Simulation summary

| formula | symmetry | system | functional | substitution energy [eV] |
|---|---|---|---|---|
| Rb$_{2}$CaZnF$_{6}$ | Fm-3m | S-for-F substitution (S$_{\mathrm{F}}$), 1-in-24 replacement | r²SCAN | 6.2 |